Task: estimate the r2SCAN result for Re1 S2 Se4 Ta2 (P3m1) (remark: doubtful: it includes the strain energy of another functional's geometry).
Answer: formation energy -0.70 eV/atom

Q: What does HSE06 give for Al2 Ba2 O1 P2 (I4/mmm) (remark: doubtful: it includes the strain energy of another functional's geometry)?
A: The formation energy is -1.22 eV/atom.

Q: What does RPA@r2SCAN give for LiNbO3-type ZnGeO$_{3}$?
A: The formation energy is -1.77 eV/atom.

Q: What does rSCAN give for Al2 Cu3 Y1 (Cmmm) (remark: doubtful: it includes the strain energy of another functional's geometry)?
A: The formation energy is -0.45 eV/atom.

Q: What does r2SCAN give for Co4 Hf3 V1 (P4/mmm) (remark: doubtful)?
A: The formation energy is -0.32 eV/atom.

Q: What does PBEsol give for Al5 Ni2 Sc1 (Immm)?
A: The formation energy is -0.49 eV/atom.

Task: estimate the TM result for Ge1 O3 Zr1 (Pm$\bar{3}$m).
Answer: formation energy -2.12 eV/atom

Q: What does PET-OMat-S (machine-learned potential) give for Ag5 In2 (Cccm)?
A: The formation energy is -0.04 eV/atom.